r²SCAN+rVV10 gives Ba6Sb2PSe (space group P21/c) an electrons per atom (filled shells, P 3p) of 5.0, a band centre from the Fermi level (filled shells, P 3p) of -1.98 eV, an electrons per atom (filled shells, Se 4p) of 5.5 and a band centre from the Fermi level (filled shells, Se 4p) of -3.62 eV.

r²SCAN predicts that Sr₂Zn₇ (space group R3̄m) has an electrons per atom (filled shells, Zn 3d) of 10 and a band centre from the Fermi level (filled shells, Zn 3d) of -7.42 eV.

r²SCAN gives AgPtRhO₄ (space group Imma) an electrons per atom (filled shells, Ag 4d) of 9.8, a band centre from the valence band top (filled shells, Ag 4d) of -2.28 eV, an electrons per atom (filled shells, Pt 5d) of 7.7, a band centre from the valence band top (filled shells, Pt 5d) of -4.24 eV, an electrons per atom (filled shells, Rh 4d) of 7.3 and a band centre from the valence band top (filled shells, Rh 4d) of -2.25 eV.

r²SCAN predicts that Sr₂Pd₂Ga (space group Immm) has an electrons per atom (filled shells, Pd 4d) of 9.5, a band centre from the Fermi level (filled shells, Pd 4d) of -3.04 eV, an electrons per atom (filled shells, Ga 4s) of 1.5, a band centre from the Fermi level (filled shells, Ga 4s) of -6.20 eV, an electrons per atom (filled shells, Ga 4p) of 2.6 and a band centre from the Fermi level (filled shells, Ga 4p) of -2.24 eV.

r²SCAN+rVV10 gives KLiHg2Br6 (space group R-3) an electrons per atom (filled shells, K 3p) of 6.0, a band centre from the valence band top (filled shells, K 3p) of -11.59 eV, an electrons per atom (filled shells, Hg 5d) of 10, a band centre from the valence band top (filled shells, Hg 5d) of -5.50 eV, an electrons per atom (filled shells, Br 4p) of 5.6 and a band centre from the valence band top (filled shells, Br 4p) of -1.14 eV.

r²SCAN predicts that YRh₂Al₉ (space group I4₁/amd) has an electrons per atom (filled shells, Y 4d) of 2.1, a band centre from the Fermi level (filled shells, Y 4d) of -2.53 eV, an electrons per atom (filled shells, Rh 4d) of 8.5, a band centre from the Fermi level (filled shells, Rh 4d) of -3.62 eV, an electrons per atom (filled shells, Al 3p) of 2.2 and a band centre from the Fermi level (filled shells, Al 3p) of -4.36 eV.

r²SCAN predicts that NaAuO (space group I4/mmm) has an electrons per atom (filled shells, Au 5d) of 9.5, a band centre from the valence band top (filled shells, Au 5d) of -3.14 eV, an electrons per atom (filled shells, O 2p) of 5.1 and a band centre from the valence band top (filled shells, O 2p) of -3.50 eV.

r²SCAN predicts that Mn4Au2CN (space group P-3m1) has an electrons per atom (filled shells, N 2p) of 4.5 and a band centre from the Fermi level (filled shells, N 2p) of -5.36 eV.

r²SCAN+rVV10 predicts that Rb₂Ce₂ScS₆ (space group C2/m) has an electrons per atom (filled shells, S 3p) of 4.8 and a band centre from the Fermi level (filled shells, S 3p) of -2.50 eV.

r²SCAN predicts that CaY₃Ag₂ (space group Pmc2₁) has an electrons per atom (filled shells, Y 4d) of 2.2, a band centre from the Fermi level (filled shells, Y 4d) of -1.20 eV, an electrons per atom (filled shells, Ag 4d) of 9.7 and a band centre from the Fermi level (filled shells, Ag 4d) of -5.19 eV.

r²SCAN+rVV10 predicts that La₃Al₂I₂ (space group C2/m) has an electrons per atom (filled shells, I 5p) of 5.2 and a band centre from the Fermi level (filled shells, I 5p) of -4.67 eV.

r²SCAN gives ScHfZnGa (space group F4̄3m) an electrons per atom (filled shells, Ga 4s) of 1.2, a band centre from the Fermi level (filled shells, Ga 4s) of -7.03 eV, an electrons per atom (filled shells, Ga 4p) of 2.7 and a band centre from the Fermi level (filled shells, Ga 4p) of -2.81 eV.

r²SCAN predicts that SrLaSn₆ (space group R3̄m) has an electrons per atom (filled shells, La 5d) of 2.3, a band centre from the Fermi level (filled shells, La 5d) of -2.73 eV, an electrons per atom (filled shells, La 4f) of 0.2, a band centre from the Fermi level (filled shells, La 4f) of -1.21 eV, an electrons per atom (filled shells, Sn 5s) of 1.6 and a band centre from the Fermi level (filled shells, Sn 5s) of -6.93 eV.

r²SCAN gives MgAg₅Ga₆ (space group C2/m) an electrons per atom (filled shells, Ag 4d) of 9.8, a band centre from the Fermi level (filled shells, Ag 4d) of -5.36 eV, an electrons per atom (filled shells, Ga 4s) of 1.3, a band centre from the Fermi level (filled shells, Ga 4s) of -5.94 eV, an electrons per atom (filled shells, Ga 4p) of 2.3 and a band centre from the Fermi level (filled shells, Ga 4p) of -3.79 eV.

r²SCAN predicts that Er₇Ni₂Te₂ (space group Imm2) has an electrons per atom (filled shells, Te 5p) of 4.5 and a band centre from the Fermi level (filled shells, Te 5p) of -4.10 eV.

r²SCAN+rVV10 gives In2PoSe2 (space group I41md) an electrons per atom (filled shells, In 5s) of 1.1, a band centre from the valence band top (filled shells, In 5s) of -5.56 eV, an electrons per atom (filled shells, In 5p) of 1.6, an electrons per atom (filled shells, Po 6p) of 4.2, a band centre from the valence band top (filled shells, Po 6p) of -1.31 eV and an electrons per atom (filled shells, Se 4p) of 4.5.

r²SCAN predicts that Pt₇InBi₂P₂ (space group I4/mmm) has an electrons per atom (filled shells, Pt 5d) of 8.9, a band centre from the Fermi level (filled shells, Pt 5d) of -3.53 eV, an electrons per atom (filled shells, In 5s) of 1.2, a band centre from the Fermi level (filled shells, In 5s) of -6.47 eV, an electrons per atom (filled shells, In 5p) of 2.1 and a band centre from the Fermi level (filled shells, In 5p) of -4.65 eV.

r²SCAN gives CeMnON (space group Pmc2₁) an electrons per atom (filled shells, Ce 5d) of 1.5, a band centre from the valence band top (filled shells, Ce 5d) of -4.16 eV, an electrons per atom (filled shells, Ce 4f) of 1.2, a band centre from the valence band top (filled shells, Ce 4f) of -0.57 eV, an electrons per atom (filled shells, Mn 3d) of 5.3 and a band centre from the valence band top (filled shells, Mn 3d) of -3.22 eV.

r²SCAN gives Co₆Ni₃Ir (space group P2₁/m) an electrons per atom (filled shells, Co 3d) of 7.7, a band centre from the Fermi level (filled shells, Co 3d) of -2.82 eV, an electrons per atom (filled shells, Ni 3d) of 8.8, a band centre from the Fermi level (filled shells, Ni 3d) of -2.40 eV, an electrons per atom (filled shells, Ir 5d) of 8.1 and a band centre from the Fermi level (filled shells, Ir 5d) of -3.74 eV.

r²SCAN+rVV10 gives La₉Bi₅O₅ (space group P4/n) an electrons per atom (filled shells, La 5d) of 1.7, a band centre from the Fermi level (filled shells, La 5d) of -3.50 eV, an electrons per atom (filled shells, La 4f) of 0.2, a band centre from the Fermi level (filled shells, La 4f) of -3.36 eV, an electrons per atom (filled shells, Bi 6s) of 1.6 and a band centre from the Fermi level (filled shells, Bi 6s) of -10.97 eV.

r²SCAN predicts that TiCo₆Ga₅ (space group Cmmm) has an electrons per atom (filled shells, Ti 3d) of 2.9, a band centre from the Fermi level (filled shells, Ti 3d) of -2.63 eV, an electrons per atom (filled shells, Co 3d) of 8.0, a band centre from the Fermi level (filled shells, Co 3d) of -2.05 eV, an electrons per atom (filled shells, Ga 4s) of 1.1 and a band centre from the Fermi level (filled shells, Ga 4s) of -7.77 eV.

r²SCAN gives Rh₅Al₂As (space group Pbam) an electrons per atom (filled shells, As 4p) of 3.3 and a band centre from the Fermi level (filled shells, As 4p) of -5.55 eV.

r²SCAN predicts that CaMg₃Zn₃ (space group P6₃/m) has an electrons per atom (filled shells, Zn 3d) of 10 and a band centre from the Fermi level (filled shells, Zn 3d) of -7.48 eV.

r²SCAN predicts that CaSnV₂O₈ (space group C2/m) has an electrons per atom (filled shells, O 2p) of 4.9 and a band centre from the valence band top (filled shells, O 2p) of -1.98 eV.

r²SCAN+rVV10 gives PaICl₆ (space group P1̄) an electrons per atom (filled shells, Pa 6d) of 2.5, an electrons per atom (filled shells, Pa 5f) of 1.6, a band centre from the valence band top (filled shells, Pa 5f) of -1.85 eV, an electrons per atom (filled shells, I 5p) of 4.7, a band centre from the valence band top (filled shells, I 5p) of -1.06 eV and an electrons per atom (filled shells, Cl 3p) of 5.2.

r²SCAN+rVV10 gives CeCl₃F (space group C2/m) an electrons per atom (filled shells, Ce 5d) of 1.4, a band centre from the valence band top (filled shells, Ce 5d) of -2.84 eV, an electrons per atom (filled shells, Ce 4f) of 0.9, a band centre from the valence band top (filled shells, Ce 4f) of -1.36 eV, an electrons per atom (filled shells, Cl 3p) of 5.2 and a band centre from the valence band top (filled shells, Cl 3p) of -1.56 eV.

r²SCAN+rVV10 predicts that C₁₀H₁₂Cl₄MnN₂ (space group P1̄) has an electrons per atom (filled shells, N 2p) of 2.8, a band centre from the valence band top (filled shells, N 2p) of -6.87 eV, an electrons per atom (filled shells, H 1s) of 0.6, a band centre from the valence band top (filled shells, H 1s) of -6.56 eV, an electrons per atom (filled shells, Mn 3d) of 5.3 and a band centre from the valence band top (filled shells, Mn 3d) of -1.57 eV.

r²SCAN predicts that YZrGa₆ (space group P4/mmm) has an electrons per atom (filled shells, Ga 4p) of 1.9 and a band centre from the Fermi level (filled shells, Ga 4p) of -3.74 eV.

r²SCAN gives Ca₂YAu (space group P4mm) an electrons per atom (filled shells, Y 4d) of 2.3, a band centre from the Fermi level (filled shells, Y 4d) of -1.71 eV, an electrons per atom (filled shells, Au 5d) of 9.7 and a band centre from the Fermi level (filled shells, Au 5d) of -4.97 eV.

r²SCAN predicts that Na₂PdSe₂ (space group Cmc2₁) has an electrons per atom (filled shells, Pd 4d) of 9.0, a band centre from the valence band top (filled shells, Pd 4d) of -2.45 eV, an electrons per atom (filled shells, Se 4p) of 4.8 and a band centre from the valence band top (filled shells, Se 4p) of -2.36 eV.

r²SCAN predicts that CePd2Al (space group Pnma) has an electrons per atom (filled shells, Al 3p) of 2.1 and a band centre from the Fermi level (filled shells, Al 3p) of -2.68 eV.

r²SCAN gives TlGaSiO₄ (space group P6₃) an electrons per atom (filled shells, Ga 4p) of 0.8, a band centre from the valence band top (filled shells, Ga 4p) of -4.11 eV, an electrons per atom (filled shells, Si 3p) of 0.9, a band centre from the valence band top (filled shells, Si 3p) of -4.04 eV, an electrons per atom (filled shells, O 2p) of 5.1 and a band centre from the valence band top (filled shells, O 2p) of -2.38 eV.